Calculated properties

formula  case  method  remark  result
gas-phase TS for protolytic formation of W(OH)4Cl from W(OH)3Cl2 and H2O with release of HCl  on the S = 1/2 spin surface  ωB97X-D3(BJ)  a structure keeps a stray imaginary mode  W-Cl distance (breaking bond) 2.74 Å; W-Cl Mayer bond order (breaking bond) 0.39; H-O distance (breaking bond) 1.34 Å; H-O Mayer bond order (breaking bond) 0.27; W-O distance (forming bond) 2.00 Å; W-O Mayer bond order (forming bond) 0.78
transition state for the gas-phase protolysis reaction WCl$_{2}$I$_{3}$ + HI → WClI$_{4}$ + HCl  doublet path  ωB97X-D3(BJ)  -  W-Cl distance (breaking bond) 2.50 Å; W-Cl Mayer bond order (breaking bond) 0.68; H-I distance (breaking bond) 1.79 Å; H-I Mayer bond order (breaking bond) 0.60; W-I distance (forming bond) 2.88 Å; W-I Mayer bond order (forming bond) 0.59
the reactant complex of the gas-phase reaction WCl5 + cyclo[OSiH2OSiH2OSiH2OSiH2] → W(OSiH2OSiH2OSiH2OSiH2Cl)Cl4  doublet; second reactant: a molecular model of a siloxane ring of four Si; surface modeled: silica  ωB97X-D3(BJ)  -  W-Cl distance (bond that the reaction breaks) 2.32 Å; W-Cl Mayer bond order (bond that the reaction breaks) 1.02; Si-O distance (bond that the reaction breaks) 1.71 Å; Si-O Mayer bond order (bond that the reaction breaks) 0.84; W-O distance (bond that the reaction forms) 2.23 Å; W-O Mayer bond order (bond that the reaction forms) 0.30
the reactant complex of the gas-phase ligand exchange WH3Cl2 + AlH3 → WH4Cl + AlH2Cl  doublet  ωB97X-D3(BJ)  -  W-Cl distance (bond that the reaction breaks) 2.26 Å; W-Cl Mayer bond order (bond that the reaction breaks) 1.14; Al-H distance (bond that the reaction breaks) 1.73 Å; Al-H Mayer bond order (bond that the reaction breaks) 0.42; W-H distance (bond that the reaction forms) 1.84 Å; W-H Mayer bond order (bond that the reaction forms) 0.51
ligand redistribution WOCl$_{4}$(g) + GeH$_{4}$(g) → WH(O)Cl$_{3}$(g) + GeH$_{3}$Cl(g)  -  ωB97X-D3(BJ)  -  W-Cl distance (reacting bond in the first reactant) 2.28 Å; W-Cl Mayer bond order (reacting bond in the first reactant) 1.10; Hirshfeld charge on the W in the first reactant 0.69 e; Ge-H distance (reacting bond in the second reactant) 1.53 Å; Ge-H Mayer bond order (reacting bond in the second reactant) 0.96; Hirshfeld charge on the Ge in the second reactant 0.24 e